First-principles data

[DFT (r2SCAN)] Eu3S4 [I-43d]: europium 5d occupation number per atom = 1.6, europium 4f occupation number per atom = 6.6, barycentre of the filled part of the Eu 4f band referenced to the Fermi energy = -0.52 eV, sulfur 3p occupation number per atom = 4.6, barycentre of the filled part of the S 3p band referenced to the Fermi energy = -2.23 eV